compound; space group; case; functional; remark; result
RuO3; P6322, #182; -; DFT (r2SCAN); -; magnetization M 0.00 μB per atom
Cr8O21; P1; -; HSE06, on the structure from r²SCAN, of the electrons alone, at long wavelengths; -; "index of refraction (n) 2.001; optical anisotropy Δn 0.180"
NbFeSi; Pnma; -; r²SCAN+rVV10; -; "crystal density 7.11 g/cm^3; formation energy ΔEcp relative to the most competing phases -54 meV per atom; atomization energy per atom 6.08 eV/atom; total density of states (TDOS) at EF 0.60 per eV per atom"
delafossite CoPdO2; R-3m; -; r²SCAN, for the best-conducting or the mean polarisation; above a zero of ε1 at 1.03 eV that is too damped to count; first plasmon energy Ep (best-conducting or mean polarisation) 8.68 eV
SrRh2P2; I4/mmm, #139; (001) facet; DFT (r2SCAN); -; specific surface energy 0.77 J/m2
TaPt; P4/mmm, #123; -; DFT (r2SCAN); -; "rms electron velocity at the Fermi level 7.31 10⁵ m/s; plasma frequency ωp along a 6.74 eV; plasma frequency along the b axis 6.74 eV; unscreened plasma frequency along c 6.23 eV"
TiSn3O8; Immm; -; r²SCAN+rVV10; -; magnetization M 0.00 μB per atom
Ga2TeS2; I41md; -; hybrid DFT (HSE06); -; theoretical band gap 3.05 eV